DFT results

r2SCAN+rVV10 run on amorphous SiO2 with 4.1 F per nm², etch step (*O)2SiF2 + H(g) → (*O)SiHF2 + *O• (H• breaking the Si-O back bond, from the Si side), at a site with one Si that starts bonded to F at 1.56, F at 1.58, O at 1.60 and O at 1.61 Å, whose 1.60 Å bond breaks, 1.45 nm² cell (remark: not checked against measurements; one patch of a glass that a learned potential made; one site of one small amorphous model; the surface is metastable, as it has a lower form) finished: adsorption energy before reaction (negative if bound) = -0.05 eV, reaction energy (from the separated reactants to the product) = 1.84 eV
RPBE//r2SCAN+rVV10 run on Cl-terminated Si(001)-(2×1), reaction SiH4(g) + Cl* → SiH3* + HCl(g) (exchange with a surface group; the two bonds swap partners) at a surface Ge atom next to Si, 2.36 nm² supercell (remark: not checked against measurements) finished: adsorption energy before reaction (negative if bound) = 0.08 eV
ωB97M-V//r2SCAN+rVV10 run on hydroxylated α-Al2O3(0001), with 15.3 bridging OH per nm², reaction O-H* + AlCl3 → O-AlCl2* + HCl (first ligand exchange), 1.37 nm² cell (remark: not checked against measurements) finished: adsorption energy before reaction (negative if bound) = -2.99 eV, reaction energy (from the separated reactants to the separated products) = -1.64 eV, reaction energy (from the separated reactants to the separated products, at the best site found) = -1.89 eV, reaction energy (from the separated reactants to the adsorbed products, before desorption) = -2.16 eV, desorption energy of the gaseous product = 0.51 eV
HSE06-D3(BJ)//r2SCAN+rVV10 with a ωB97M-V cluster correction run on Si(111), with one H on each top Si atom, etch step (*Si)GeBr3 + HCl(g) → *SiH + GeBr3Cl(g) (HCl breaking the last Ge-Si back bond), 1.15 nm² cell (remark: not checked against measurements) finished: adsorption energy before reaction (negative if bound) = -0.24 eV, reaction energy (from the separated reactants to the separated products) = 0.37 eV, reaction energy (from the separated reactants to the adsorbed products, before desorption) = 0.06 eV, desorption energy of the gaseous product = 0.31 eV